Computed values

Within LDA, hafnium indium carbide MAX phase (P6_3/mmc, No. 194) is found to have a N(E) within ~0.2 eV of EF of 0.254 states/eV per atom. NiAs-type ScTe (P63/mmc) was studied in TPSS, where its N(E) within ~0.2 eV of EF equals 0.812 states/eV per atom. CaPdCuGe2 (I-4m2) was studied in MS-PBEl, where its N(E) within ~0.2 eV of EF equals 0.431 states/eV per atom. Hf2ReS3Te3 (P3m1) was studied in rVV10, where its N(E) within ~0.2 eV of EF equals 0.476 states/eV per atom, its polycrystalline shear modulus in the Voigt-Reuss-Hill approximation equals 18.73 GPa, its polycrystalline Young's modulus (Hill) equals 47.62 GPa, its C11 equals 93.39 GPa, its C12 equals 26.51 GPa and its C13 equals 14.00 GPa. ordered ZrS0.5SeTe0.5 (Cm, No. 8) (uniaxial ε_[010] = -1.5%, ε⊥ = 0) was studied in rVV10, where its N(E) within ~0.2 eV of EF equals 0.131 states/eV per atom, its E(ε) − E(0) equals 1.813 meV atom⁻¹ and its uniaxial normal stress (compression negative) equals -1.366 GPa. Within revTPSS, SrRhZn (Imma, No. 74) is found to have a N(E) within ~0.2 eV of EF of 0.473 states/eV per atom. Within PBEsol, YPd2AgGa2 (P-3m1, No. 164) is found to have a N(E) within ~0.2 eV of EF of 0.430 states/eV per atom, a polycrystalline shear modulus in the Voigt-Reuss-Hill approximation of 39.43 GPa, a polycrystalline Young's modulus (Hill) of 106.0 GPa, a C11 of 210.9 GPa, a C12 of 101.4 GPa and a C13 of 80.80 GPa. Ta2NbCN2 (Pm, No. 6) (+4.5% shear deformation between [100] and [010]) was studied in r²SCAN+SOC, where its N(E) within ~0.2 eV of EF equals 0.218 states/eV per atom, its E(ε) − E(0) equals 10.99 meV atom⁻¹ and its shear component of the stress tensor equals 6.661 GPa.